| crystal | symmetry | system | method | remark | result |
|---|---|---|---|---|---|
| In₂Al₂PAsSb₂ | #8 | -1% uniaxial strain along [100] | DFT (PBEsol) | - | lowest zone-center optical phonon frequency (negative if imaginary) 33.50 cm^-1 |
| ZnTi₆Si | #200 | - | HSEsol | - | density of states within about 0.2 eV of the Fermi energy 0.713 states/eV per atom; G_VRH 76.64 GPa; VRH-averaged elastic modulus E 194.0 GPa; elastic constant C11 236.6 GPa; elastic constant C12 88.41 GPa; elastic constant C44 78.41 GPa |
| CuSrBaAs₂ | #36 | - | HSE12s+SOC | - | calculated bandgap energy 0.00 eV |
| AuY₂LiO₂Te₂ | #115 | +1.6% uniaxial strain along [100] | DFT (PBEsol) | - | lowest zone-center optical phonon frequency (negative if imaginary) 36.41 cm^-1 |
| SrCaO4 | C2 | - | DFT (PBEsol) | - | mean atomic volume 13.7 A^3/atom |
| Rb5NaC2O6F2 | Pm | - | DFT (r2SCAN) | - | lowest zone-center optical phonon frequency (negative if imaginary) -89.04 cm^-1; average electronic part of the relative permittivity 2.237; directionally averaged long-wavelength refractive index 1.496 |
| ZrPtIn | F-43m | - | DFT (r2SCAN) | - | density of states within about 0.2 eV of the Fermi energy 1.912 states/eV per atom; average Fermi velocity 1.627 10⁵ m/s |
| Cu₂Mg₂Ca₃As₄ | #164 | on the lattice of Sr3Mg2Cu2As4 | hybrid DFT (HSE06) | - | calculated bandgap energy 0.92 eV |
| CsPbInCl6 | P312 | -1.6% uniaxial strain along [11-20] | DFT (PBEsol) | - | strain energy per atom 0.247 meV/atom; tension-positive uniaxial stress -0.132 GPa |
| Sc₃BiTe₆ | #160 | - | rVV10 | - | lowest zone-center optical phonon frequency (negative if imaginary) 16.90 cm^-1 |
| CoMoN2 | P63/mmc | - | AM05 | - | density of states within about 0.2 eV of the Fermi energy 0.746 states/eV per atom; near-E_F spin polarization -70.48 %; maximum local spin moment 2.319 μB |
| HfSc₂MgO₆ | #146 | - | r2SCAN+D3(BJ)-ATM | doubtful: it includes the strain energy of another functional's geometry | heat of formation -3.66 eV/atom |